[r²SCAN] ZrRh (Cmcm, No. 63), (111) face: work function = 4.03 eV
[r²SCAN] CeIr2B2C (I4/mmm, No. 139), (112) face: work function = 4.13 eV
[r²SCAN] alpha-MoSi2 (I4/mmm, No. 139), (103) face: work function = 4.59 eV [experimental value: MoSi2 (I4/mmm): work function = 4.73 eV]
[r²SCAN] AuCu3-type YTl3 (Pm-3m), (110) surface: work function = 3.80 eV
[r²SCAN] AuCu3-type YSn3 (Pm-3m), (221) surface: work function = 3.85 eV
[r²SCAN] D022 TiAl3 (I4/mmm), (101) surface: work function = 4.38 eV
[r²SCAN] Sc2OsCu (Fm-3m, No. 225), (110) face: work function = 3.78 eV
[r²SCAN] L12 La3In (Pm-3m), (111) surface: work function = 3.06 eV
[r²SCAN] Ti2NbAl (I4/mmm, No. 139), (114) face: work function = 4.38 eV
[PBE] NaAlSi (P4/nmm, No. 129), (001) face: work function = 2.24 eV
[r²SCAN] Cu3Ga (Pm-3m, No. 221), (111) face: work function = 4.83 eV
[r²SCAN] LaNi (Cmcm, No. 63), (010) face, spin-paired calculation: work function = 2.33 eV